DFT results

## reduced-density amorphous InGaZnO4 (ρ = 4.75 g cm⁻³), O atom (neighbours Zn at 1.90 Å (which has 3 O), Ga at 1.94 Å (4 O), Zn at 1.98 Å (4 O), In at 2.48 Å (6 O)), defect-free, quenched sample 2
HSE06 ΔSCF on r²SCAN geometries results
remark: not checked against measurements; a learned potential made the glass
core-electron binding energy shift ΔCEBE of O 1s from the O mean in the defect-free film: 0.47 eV

## Al0.67Sc0.33N in the flat-layer P6_3/mmc-type hexagonal structure (planarity imposed), cation sites 6.25% occupied by Ge and 2.08% vacant for charge neutrality, stress-free, one quasi-random Al28Sc16Ge3N48 cell
PBEsol results
remark: not checked against measurements
lattice parameter a: 3.442 Å
lattice constant c: 4.285 Å

## amorphous phase of In-Ga-Zn-O with 2:1:1 cation stoichiometry, Ga atom (bonded to 5 O; 3.01 Å from the defect) at interstitial H (charge -1; as H on metal; nearest metals Ga at 1.8 Å, In at 2.1 Å, Zn at 2.6 Å, Zn at 2.7 Å and In at 3.0 Å)
HSE06 on r²SCAN geometries results
remark: such values missed their lab check; a learned potential made the glass; usually not the lowest form at this charge
⁷¹Ga C_Q: 15.7 MHz

## YRu2P2 (space group I4/mmm), r2SCAN structure
r²SCAN+SOC + Boltzmann transport with a constant relaxation time results
remark: the same calculation in r2SCAN missed its lab check on Hall coefficients for a constant mean free path
ordinary Hall effect (OHE) coefficient in a weak a-axis magnetic field at 295 K (negative for electrons): 5.17 ×10⁻¹⁰ m³/C
ordinary Hall resistivity per unit field ρH/B at 295 K for weak B along c (negative for electron-like conduction): 2.52 ×10⁻¹⁰ m³/C
low-field ordinary Hall constant at 295 K, averaged over field directions (positive if hole-like): 4.29 ×10⁻¹⁰ m³/C